First-principles data

Y3CaLi2S6 (C2/m) was studied in PET-OMat-S (machine-learned potential), where its G_VRH equals 36.70 GPa, its Young's modulus (Voigt–Reuss–Hill average) equals 90.60 GPa, its highest Γ-point phonon frequency of the simulation cell equals 291.6 cm⁻¹, its formation energy referenced to the R-3m phases of CaYS2 and LiYS2 equals -11.57 meV per atom, its νH equals 0.234 and its isotropic aggregate VP equals 5.597 km/s.
Within PET-OMat-S (machine-learned potential), Ga4Ni2ScLu (Amm2) is found to have a G_VRH of 53.25 GPa, a Young's modulus (Voigt–Reuss–Hill average) of 135.7 GPa, a highest Γ-point phonon frequency of the simulation cell of 235.1 cm⁻¹, a formation energy referenced to the Cmcm phases of ScNiGa2 and LuNiGa2 of 2.162 meV per atom, a νH of 0.274 and an isotropic aggregate VP of 4.654 km/s.
Within DFT (r2SCAN), HfZnCu2S4 (P-42m) is found to have a G_VRH of 22.73 GPa, a Young's modulus (Voigt–Reuss–Hill average) of 62.32 GPa, a c11 of 104.4 GPa, a c12 of 74.54 GPa, a c13 of 67.82 GPa and a c33 of 96.92 GPa.
NiCs2H4 (I4/mmm) was studied in MACE-MPA-0 (machine-learned potential), where its G_VRH equals 5.59 GPa, its Young's modulus (Voigt–Reuss–Hill average) equals 15.16 GPa, its c11 equals 23.65 GPa, its c12 equals 13.79 GPa, its c13 equals 13.84 GPa and its c33 equals 29.45 GPa.
Within rev-vdW-DF2, Ca2SCl2 (R-3m) is found to have a G_VRH of 14.37 GPa, a Young's modulus (Voigt–Reuss–Hill average) of 36.08 GPa, a c11 of 68.76 GPa, a c12 of 17.32 GPa and a c13 of 11.53 GPa.
Within PET-OMat-S+D3(BJ) (machine-learned potential), Sn2PtS6 (R-3) (remark: doubtful: it relaxed to a cell whose proportions differ from the given one's by over 8%) is found to have a G_VRH of 26.51 GPa, a Young's modulus (Voigt–Reuss–Hill average) of 65.04 GPa, a c11 of 148.9 GPa, a c12 of 35.92 GPa, a c13 of 21.00 GPa and a c33 of 26.42 GPa.
SnZn2Mg2SiO8 (C2/m) was studied in rigid-ion Morse (force field), where its G_VRH equals 66.63 GPa, its Young's modulus (Voigt–Reuss–Hill average) equals 174.7 GPa, its highest Γ-point phonon frequency of the simulation cell equals 839.6 cm⁻¹, its formation energy referenced to the Imma phases of MgZnSnO4 and MgZnSiO4 equals 25.33 meV per atom, its νH equals 0.311 and its isotropic aggregate VP equals 6.948 km/s.
SiCN2 (Pmn21) was studied in PET-MAD-S 1.6 (machine-learned potential), where its G_VRH equals 156.3 GPa, its Young's modulus (Voigt–Reuss–Hill average) equals 374.8 GPa, its highest Γ-point phonon frequency of the simulation cell equals 1178 cm⁻¹, its formation energy referenced to the Pnnm phases of CN and SiN equals 229.5 meV per atom, its νH equals 0.199 and its isotropic aggregate VP equals 11.45 km/s.
LiK5SbAs (R3m) was studied in DFT-PBEsol, where its G_VRH equals 5.61 GPa, its Young's modulus (Voigt–Reuss–Hill average) equals 14.94 GPa, its formation energy referenced to the R-3m phases of K5LiSb2 and K5LiAs2 equals 2.948 meV per atom, its νH equals 0.332 and its highest Γ-point phonon frequency of the simulation cell equals 472.3 cm⁻¹.
Within PET-MAD-S 1.6 (machine-learned potential), Cd2Cu4SiGeSe4Te4 (P1) is found to have a G_VRH of 21.61 GPa, a Young's modulus (Voigt–Reuss–Hill average) of 57.37 GPa, a highest Γ-point phonon frequency of the simulation cell of 372.9 cm⁻¹, a formation energy referenced to the C2 phases of Cu2CdSiSe2Te2 and Cu2CdGeSe2Te2 of 0.836 meV per atom, a νH of 0.328 and an isotropic aggregate VP of 3.832 km/s.
Within PET-MAD-S 1.6 (machine-learned potential), Tl5F3Br2 (C2/m) is found to have a G_VRH of 4.21 GPa, a Young's modulus (Voigt–Reuss–Hill average) of 11.11 GPa, a νH of 0.318, an isotropic aggregate VP of 1.488 km/s, a shear sound speed (polycrystalline) of 0.768 km/s and a θD from the mean sound velocity of 83.52 K.
Ga2AlInP3As (Pm) was studied in GFN1-xTB (tight binding), where its G_VRH equals 31.92 GPa, its Young's modulus (Voigt–Reuss–Hill average) equals 83.01 GPa, its formation energy referenced to the Pm phases of InGa3P3As and InAl3P3As equals -29.74 meV per atom, its νH equals 0.300, its empirical-model Hv equals 4.820 GPa and its isotropic aggregate VP equals 5.253 km/s.
Within SevenNet-l3i5 (machine-learned potential), HfPt3Pd4 (Immm) is found to have a G_VRH of 63.07 GPa, a Young's modulus (Voigt–Reuss–Hill average) of 171.7 GPa, a νH of 0.361, an isotropic aggregate VP of 4.335 km/s, a shear sound speed (polycrystalline) of 2.019 km/s and a θD from the mean sound velocity of 268.9 K.
Ni8Co3Fe (P-31m) was studied in MEAM (force field), where its G_VRH equals 89.96 GPa, its Young's modulus (Voigt–Reuss–Hill average) equals 234.8 GPa, its c11 equals 328.6 GPa, its c12 equals 143.4 GPa, its c13 equals 127.2 GPa and its c33 equals 356.3 GPa.
Within DFT-PBEsol, AgLi2NaI4 (Aem2) is found to have a G_VRH of 3.45 GPa, a Young's modulus (Voigt–Reuss–Hill average) of 9.69 GPa, a νH of 0.405, an isotropic aggregate VP of 2.354 km/s, a shear sound speed (polycrystalline) of 0.942 km/s and a θD from the mean sound velocity of 97.29 K.
Pb4S2SeTe (R-3m) was studied in MACE-MPA-0 (machine-learned potential), where its G_VRH equals 22.00 GPa, its Young's modulus (Voigt–Reuss–Hill average) equals 56.55 GPa, its c11 equals 71.47 GPa, its c12 equals 25.55 GPa, its c13 equals 34.54 GPa and its c33 equals 63.08 GPa.
RhRuBaP2 (I-4m2) was studied in PET-MAD-S 1.6 (machine-learned potential), where its G_VRH equals 45.85 GPa, its Young's modulus (Voigt–Reuss–Hill average) equals 116.7 GPa, its c11 equals 188.8 GPa, its c12 equals 61.71 GPa, its c13 equals 45.06 GPa and its c33 equals 115.3 GPa.
LaYIrGa (Amm2) was studied in PET-OMat-S (machine-learned potential), where its G_VRH equals 17.53 GPa, its Young's modulus (Voigt–Reuss–Hill average) equals 48.79 GPa, its νH equals 0.391, its isotropic aggregate VP equals 3.431 km/s, its shear sound speed (polycrystalline) equals 1.449 km/s and its θD from the mean sound velocity equals 168.3 K.
AlTaZrC (P63mc) was studied in SevenNet-l3i5 (machine-learned potential), where its G_VRH equals 70.06 GPa, its Young's modulus (Voigt–Reuss–Hill average) equals 180.8 GPa, its c11 equals 234.7 GPa, its c12 equals 101.4 GPa, its c13 equals 99.87 GPa and its c33 equals 223.9 GPa.
BiHgCsF6 (P312) was studied in PET-MAD-S 1.6 (machine-learned potential), where its G_VRH equals 4.96 GPa, its Young's modulus (Voigt–Reuss–Hill average) equals 13.85 GPa, its c11 equals 39.84 GPa, its c12 equals 33.67 GPa, its c13 equals 15.37 GPa and its c33 equals 19.35 GPa.
Ca4PoTe3 (Pm-3m) was studied in PET-MAD-S 1.6 (machine-learned potential), where its G_VRH equals 26.05 GPa, its Young's modulus (Voigt–Reuss–Hill average) equals 64.18 GPa, its highest Γ-point phonon frequency of the simulation cell equals 165.8 cm⁻¹, its formation energy referenced to the Fm-3m phases of CaPo and CaTe equals 3.055 meV per atom, its νH equals 0.232 and its isotropic aggregate VP equals 3.975 km/s.
Within SevenNet-l3i5 (machine-learned potential), Ni12ZrHfSb2 (I4/mmm) is found to have a G_VRH of 61.16 GPa, a Young's modulus (Voigt–Reuss–Hill average) of 165.9 GPa, a highest Γ-point phonon frequency of the simulation cell of 251.3 cm⁻¹, a formation energy referenced to the P4/mmm phases of HfNi6Sb and ZrNi6Sb of -1.187 meV per atom, a νH of 0.357 and an isotropic aggregate VP of 5.297 km/s.
LaYPt2 (Amm2) was studied in PET-OMAD-S (machine-learned potential), where its G_VRH equals 22.29 GPa, its Young's modulus (Voigt–Reuss–Hill average) equals 61.89 GPa, its νH equals 0.388, its isotropic aggregate VP equals 3.307 km/s, its shear sound speed (polycrystalline) equals 1.413 km/s and its θD from the mean sound velocity equals 167.2 K.
Within DFT-PBEsol, TaNO (I41md) is found to have a G_VRH of 71.55 GPa, a Young's modulus (Voigt–Reuss–Hill average) of 193.3 GPa, a c11 of 484.6 GPa, a c12 of 128.2 GPa, a c13 of 160.5 GPa and a c33 of 215.6 GPa.